At the r2SCAN+D3(BJ) level, a 2D form of Mo$_{2}$W$_{3}$S$_{7}$Se$_{3}$ [Cm, No. 8] (2-layer slab) (remark: doubtful) shows an electron affinity of 3.8 eV. At the r²SCAN level, Ni$_{4}$Pt$_{5}$Fe$_{4}$(101) surface [I4/m, No. 87] (slab thickness = 10.3 Å) shows a total magnetic moment per atom of 1.4 μB per atom. At the DFT-LDA level, PbMg$_{2}$SiP$_{4}$ [I-4, No. 82] shows an E$_{form}$ of -0.3 eV per atom. According to optPBE-vdW, cobalt replacing manganese (CoMn) in Rh$_{5}$MnSc$_{2}$B$_{2}$ [P4/mbm, No. 127] (1 in every 4 substituted) (remark: not the ground state; doubtful: it includes the strain energy of another functional's geometry) has a substitutional energy of 0.7 eV. According to r²SCAN, VNi5 [C2/m] has a lattice constant a of 7.891 angstrom, a unit cell dimension b of 3.454 angstrom, a length of lattice vector c of 4.980 angstrom, a density ρ of 8.912 g/cm3, an average nearest-neighbor distance ⟨d$_{NN}$⟩ of 2.446 angstrom and a conventional unit cell angle β of 109.0 °. According to r²SCAN, MoNbSi(001) surface [Pnma, No. 62] (slab thickness = 8.0 Å) has an electronic density of states near the Fermi level (within about 0.2 eV) of 0.711 states/eV per atom. At the r²SCAN level, Pd$_{2}$Ni$_{4}$TaCa [P-4m2, No. 115] shows an electronic density of states near the Fermi level (within about 0.4 eV) of 0.779 states/eV per atom and a ΔH$_{mix}$ relative to CaTaPd$_{6}$ (P4/mmm) and CaTaNi$_{6}$ (P4/mmm) of 32.02 meV/atom. At the DD-RSH-CAM level, RaLi$_{2}$GeSe$_{4}$ [I-42m, No. 121] shows a theoretical widest band gap in the vicinity of the Fermi level of 2.909 eV and a theoretical energy gap between occupied and unoccupied states of 2.909 eV. At the DFT-LDA level, Hf3Pt2NiAl3 [P-62m] shows an electronic density of states near the Fermi level (within about 0.2 eV) of 0.297 states/eV per atom. At the GGA-PBEsol level, CrIrNi [P21/m] shows a min. optical phonon freq. at Γ (imag. as negative) of 127.3 cm^-1. According to MACE-MPA-0 (machine-learned potential), Cd$_{3}$MgSe$_{3}$Te(11-20) surface [P3m1, No. 156] (slab thickness = 6.5 Å) has an E$_{surf}$ of 0.3 J m⁻². At the mBEEF level, SrHN(001) surface [Cmcm, No. 63] (slab thickness = 8.1 Å) shows an E$_{surf}$ of 0.3 J m⁻². According to PBEsol+DMFT, Cu substituting for Rh in TiVRhGa [F-43m] (1 in 8) has a largest long-lived d-shell local moment in the paramagnetic state of 2.514 μB and a max. instantaneous d moment of 2.887 μB. At the r²SCAN level, tantalum replacing titanium (TaTi) (site 1 of 3) in Ni$_{2}$Ti$_{4}$P$_{3}$ [Amm2, No. 38] (1 in every 16 substituted) shows a lattice constant a of 3.460 angstrom, a unit cell dimension b of 10.78 angstrom, a length of lattice vector c of 6.326 angstrom, a ⟨d⟩ from the doped site to its 11 NNs of 2.706 angstrom and a ΔV/V (per-atom volumes) of 0.249 %. At the optPBE-vdW level, molybdenum replacing titanium (MoTi) in B2 RuTi [Pm-3m, No. 221] (1 in every 16 substituted) (remark: doubtful: it includes the strain energy of another functional's geometry) shows a substitutional energy of 2.0 eV. According to PBEsol+U, Co$_{2}$NdB$_{2}$ [I4/mmm, No. 139] has a total magnetic moment per atom of 0.6 μB per atom. In experiments on it, the saturation moment per atom is 0.252 μB. According to HSE, lithium replacing phosphorus (LiP) (site 4 of 5) in BeP$_{2}$ [C2/c, No. 15] (1 in every 32 substituted) has a substitutional energy of 2.0 eV. At the HSE level, a (11-20)-cut slab of AuAgCa$_{2}$As$_{2}$ (t ≈ 9 Å, outermost Ag atoms replaced with Li) shows a theoretical E$_{gap}$ of 1.1 eV. At the GGA-PBEsol level, aluminum replacing chromium (AlCr) (site 1 of 2) in BiCr$_{4}$Se$_{8}$ [R-3m, No. 166] (1 in every 8 substituted) shows a lattice constant a of 7.185 angstrom, a length of lattice vector c of 20.41 angstrom, a ⟨d⟩ from the doped site to its 6 NNs of 2.518 angstrom and a ΔV/V (per-atom volumes) of 0.753 %. At the MS1 level, the (100) surface of BaAgVTe3 [P21/m] (7.8 Å film) shows an electron affinity of 4.2 eV. At the GGA-PBEsol level, CuLaO$_{3}$ [Pbcm, No. 57] shows an elastic Debye temperature θ$_{D}$ of 413.9 K. At the r²SCAN level, AuY$_{5}$Se$_{4}$(100) surface [I4/m, No. 87] (slab thickness = 18.1 Å) shows an E$_{surf}$ of 1.0 J m⁻². At the DFT-LDA level, a (001) film of MnSi2 (about 15 Å thick, with Sn for the outermost Si) shows an electron work function of 5.0 eV. At the GGA-PBEsol level, MoMgCa$_{2}$O$_{6}$ [Fm-3m, No. 225] (remark: doubtful) shows an electron effective mass of 0.99 m_e. According to GGA-PBEsol, Be substituting for Ga in TlSe-type InGaTe2 [I4/mcm] (1 in 8) has a substitutional energy of 0.3 eV. At the r²SCAN level, InTeS(001) surface [P2$_{1}$/c, No. 14] (slab thickness = 13.2 Å) shows an average nearest-neighbor distance ⟨d$_{NN}$⟩ of 2.576 angstrom, a height difference between the highest and lowest nuclei in the film of 11.94 angstrom and a shortest interatomic contact of 2.414 angstrom. At the r²SCAN level, VMgO$_{3}$(110) surface [Cmcm, No. 63] (slab thickness = 9.3 Å) shows an E$_{vac}$ − E$_{VBM}$ of 4.5 eV. At the mBEEF level, TlKO$_{2}$(11-20) surface [R-3m, No. 166] (slab thickness = 3.4 Å) shows an E$_{vac}$ − E$_{VBM}$ of 4.8 eV. According to HSE, Re substituting for In in Bi2Te3-type In2Te3 [R-3m] (1 in 14) has an electronic density of states near the Fermi level (within about 0.4 eV) of 0.207 states/eV per atom. At the SevenNet-0 (machine-learned potential) level, Cu8P [I4/mmm] shows a volume per atom of 12 Å3/atom. At the r2SCAN+SOC level, NbTi(110) surface [P4/mmm, No. 123] (slab thickness = 14.5 Å) shows an electronic density of states near the Fermi level (within about 0.2 eV) of 1.501 states/eV per atom. According to PET-OMat-S+D3(BJ) (machine-learned potential), ZrSrBaS$_{2}$Te$_{2}$ [Cmcm, No. 63] has a modulus of rigidity (Hill average) of 22.89 GPa, an E$_{VRH}$ of 59.38 GPa, a highest phonon frequency at q = 0 for the cell used in the calculation of 435.9 cm^-1, a Poisson's ratio (Hill) of 0.297, a longitudinal sound velocity v$_{l}$ (polycrystalline) of 3.966 km/s and a S-wave velocity of the polycrystalline material of 2.131 km/s.